Simulation summary

r2SCAN+rVV10 gives monoclinic La₆Sb₂AsSe₃ in C2/m an antimony 5p band centre (filled states only, Fermi level at zero) of -2.36 eV, a number of 4s electrons per arsenic atom in filled states of 1.5, an arsenic 4s band centre (filled states only, Fermi level at zero) of -10.58 eV, a number of 4p electrons per arsenic atom in filled states of 3.8, an arsenic 4p band centre (filled states only, Fermi level at zero) of -2.61 eV and a number of 4p electrons per selenium atom in filled states of 4.5.

r2SCAN+rVV10 gives monoclinic La₆SiSb₂Te₃ in C2/m an antimony 5s band centre (filled states only, Fermi level at zero) of -9.18 eV, a number of 5p electrons per antimony atom in filled states of 3.7, an antimony 5p band centre (filled states only, Fermi level at zero) of -2.31 eV, a number of 5s electrons per tellurium atom in filled states of 1.6, a tellurium 5s band centre (filled states only, Fermi level at zero) of -11.89 eV and a number of 5p electrons per tellurium atom in filled states of 4.5.

r2SCAN meta-GGA predicts that orthorhombic Ba₃Ge₂Bi in Pmc2₁ has a bismuth 6s band centre (filled states only, Fermi level at zero) of -10.03 eV, a number of 6p electrons per bismuth atom in filled states of 4.6 and a bismuth 6p band centre (filled states only, Fermi level at zero) of -1.43 eV.

r2SCAN+rVV10 predicts that Sn6SbTe3Se2 in C2/m has a selenium 4p band centre (filled states only, Fermi level at zero) of -3.28 eV.

r2SCAN+rVV10 predicts that rhombohedral LaMg₈Sb₆ in R3̄ has an antimony 5p band centre (filled states only, Fermi level at zero) of -3.25 eV.

r2SCAN meta-GGA gives trigonal Ni₂InSe₃ in P3̄m1 a selenium 4p band centre (filled states only, Fermi level at zero) of -3.81 eV.

r2SCAN meta-GGA predicts that tetragonal LaCr₂P₂ in I4/mmm has a phosphorus 3p band centre (filled states only, Fermi level at zero) of -3.88 eV.

r2SCAN+rVV10 predicts that rhombohedral Y₂GeTe in R3m has a tellurium 5s band centre (filled states only, Fermi level at zero) of -11.54 eV, a number of 5p electrons per tellurium atom in filled states of 4.6 and a tellurium 5p band centre (filled states only, Fermi level at zero) of -3.17 eV.

r2SCAN+rVV10 predicts that orthorhombic Na₂PuCdSb₂ in Pmc2₁ has an antimony 5s band centre (filled states only, Fermi level at zero) of -9.76 eV, a number of 5p electrons per antimony atom in filled states of 4.2 and an antimony 5p band centre (filled states only, Fermi level at zero) of -2.77 eV.

r2SCAN meta-GGA gives rhombohedral Mo₆SbS₈ in R3̄ a sulfur 3p band centre (filled states only, Fermi level at zero) of -3.88 eV.

r2SCAN+rVV10 predicts that orthorhombic CuInSn₂Se₅ in Cmc2₁ has a tin 5s band centre (filled states only, Fermi level at zero) of -6.11 eV, a number of 5p electrons per tin atom in filled states of 1.9, a number of 4p electrons per selenium atom in filled states of 4.5 and a selenium 4p band centre (filled states only, Fermi level at zero) of -2.74 eV.

r2SCAN+rVV10 gives tetragonal La₄Pd₃Te₈ in P4̄m2 a tellurium 5s band centre (filled states only, Fermi level at zero) of -11.79 eV, a number of 5p electrons per tellurium atom in filled states of 4.3 and a tellurium 5p band centre (filled states only, Fermi level at zero) of -3.49 eV.

r2SCAN meta-GGA gives tetragonal U₂IrC₂ in I4/mmm a carbon 2p band centre (filled states only, Fermi level at zero) of -2.93 eV.

r2SCAN+rVV10 gives monoclinic La₆Bi₃As₂Te in C2/m a tellurium 5s band centre (filled states only, Fermi level at zero) of -11.98 eV, a number of 5p electrons per tellurium atom in filled states of 4.4 and a tellurium 5p band centre (filled states only, Fermi level at zero) of -3.76 eV.

r2SCAN meta-GGA predicts that orthorhombic In₄Ga₅Bi in Pmmn has a gallium 4p band centre (filled states only, Fermi level at zero) of -3.73 eV, a number of 6s electrons per bismuth atom in filled states of 1.7, a bismuth 6s band centre (filled states only, Fermi level at zero) of -10.75 eV, a number of 6p electrons per bismuth atom in filled states of 3.1 and a bismuth 6p band centre (filled states only, Fermi level at zero) of -2.62 eV.

r2SCAN+rVV10 gives La6BiAs2S3 in C2/m a sulfur 3p band centre (filled states only, Fermi level at zero) of -4.48 eV.

r2SCAN meta-GGA gives monoclinic AuInAs₂ in P2/m an arsenic 4s band centre (filled states only, Fermi level at zero) of -11.08 eV, a number of 4p electrons per arsenic atom in filled states of 3.5 and an arsenic 4p band centre (filled states only, Fermi level at zero) of -3.72 eV.

r2SCAN meta-GGA gives tetragonal GeAs in I4mm an arsenic 4p band centre (filled states only, Fermi level at zero) of -3.71 eV.

r2SCAN+rVV10 predicts that monoclinic La₆SbAs₃S₂ in C2/m has an antimony 5p band centre (filled states only, Fermi level at zero) of -2.20 eV, a number of 4s electrons per arsenic atom in filled states of 1.5, an arsenic 4s band centre (filled states only, Fermi level at zero) of -10.45 eV, a number of 4p electrons per arsenic atom in filled states of 3.8, an arsenic 4p band centre (filled states only, Fermi level at zero) of -2.48 eV and a number of 3p electrons per sulfur atom in filled states of 4.6.

r2SCAN+rVV10 predicts that tetragonal Cs₂TlAg₂Br₇ in I4/mmm has a silver 4d band centre (filled states only, Fermi level at zero) of -3.79 eV, a number of 4p electrons per bromine atom in filled states of 5.5 and a bromine 4p band centre (filled states only, Fermi level at zero) of -1.96 eV.

r2SCAN meta-GGA predicts that rhombohedral KYbS₂ in R3̄m has a sulfur 3p band centre (filled states only, Fermi level at zero) of -1.67 eV.

r2SCAN meta-GGA predicts that monoclinic Ti₂Ta₄C₃As₃ in C2/c has an arsenic 4s band centre (filled states only, Fermi level at zero) of -12.01 eV, a number of 4p electrons per arsenic atom in filled states of 3.7 and an arsenic 4p band centre (filled states only, Fermi level at zero) of -4.08 eV.

r2SCAN meta-GGA gives monoclinic TiSn₂V₂S₆ in C2/m a vanadium 3d band centre (filled states only, Fermi level at zero) of -1.99 eV, a number of 3p electrons per sulfur atom in filled states of 4.7 and a sulfur 3p band centre (filled states only, Fermi level at zero) of -3.62 eV.

r2SCAN meta-GGA predicts that rhombohedral SnVS₂ in R3̄m has a sulfur 3p band centre (filled states only, Fermi level at zero) of -3.60 eV.

r2SCAN meta-GGA gives monoclinic Sc₄V₂Ge₃C₃ in C2/c a germanium 4p band centre (filled states only, Fermi level at zero) of -3.02 eV, a number of 2p electrons per carbon atom in filled states of 3.4 and a carbon 2p band centre (filled states only, Fermi level at zero) of -3.15 eV.

r2SCAN+rVV10 gives orthorhombic RbYAuTe₃ in Cmcm a tellurium 5s band centre (filled states only, Fermi level at zero) of -10.58 eV, a number of 5p electrons per tellurium atom in filled states of 4.6 and a tellurium 5p band centre (filled states only, Fermi level at zero) of -1.92 eV.

r2SCAN meta-GGA predicts that tetragonal Y₂Ni₃CuAs₄ in P4̄m2 has an arsenic 4s band centre (filled states only, Fermi level at zero) of -12.14 eV, a number of 4p electrons per arsenic atom in filled states of 3.8 and an arsenic 4p band centre (filled states only, Fermi level at zero) of -4.61 eV.

r2SCAN meta-GGA gives Cu2GaTeS2 in Cc a tellurium 5s band centre (filled states only, Fermi level at zero) of -11.28 eV, a number of 5p electrons per tellurium atom in filled states of 4.4, a tellurium 5p band centre (filled states only, Fermi level at zero) of -2.82 eV, a number of 3p electrons per sulfur atom in filled states of 4.8 and a sulfur 3p band centre (filled states only, Fermi level at zero) of -3.75 eV.

r2SCAN+rVV10 gives Rb2Au2NpTe4 in C2/m a neptunium 5f band centre (filled states only, Fermi level at zero) of -1.13 eV, a number of 5s electrons per tellurium atom in filled states of 1.8, a tellurium 5s band centre (filled states only, Fermi level at zero) of -10.92 eV, a number of 5p electrons per tellurium atom in filled states of 4.6 and a tellurium 5p band centre (filled states only, Fermi level at zero) of -2.23 eV.

r2SCAN meta-GGA predicts that trigonal CaLaPd₂P₂ in P3̄m1 has a phosphorus 3p band centre (filled states only, Fermi level at zero) of -2.99 eV.

r2SCAN+rVV10 predicts that Ba2CrThTe7 in Pnma has a thorium 5f band centre (filled states only, Fermi level at zero) of -1.68 eV, a number of 5s electrons per tellurium atom in filled states of 1.8, a tellurium 5s band centre (filled states only, Fermi level at zero) of -10.95 eV, a number of 5p electrons per tellurium atom in filled states of 4.6 and a tellurium 5p band centre (filled states only, Fermi level at zero) of -2.51 eV.

r2SCAN+rVV10 predicts that monoclinic CrNb₂Se₂S₄ in Pm has a sulfur 3p band centre (filled states only, Fermi level at zero) of -3.14 eV.